Calculated properties

- KTlBr4 (Pnna): r2SCAN+rVV10 phonon free energy at 50 K 14 meV atom⁻¹, phonon free energy at 100 K 3 meV atom⁻¹, phonon free energy at 200 K -33 meV atom⁻¹, phonon free energy at 298 K -81 meV atom⁻¹, phonon free energy at 600 K -273 meV atom⁻¹, phonon free energy at 1000 K -588 meV atom⁻¹